We ran LDA (Quantum ESPRESSO, on a learned potential's structure) on a Σ5(210) GB in Cu with interstitial S at site 1 and found that its segregation energy per defect is -1.12 eV.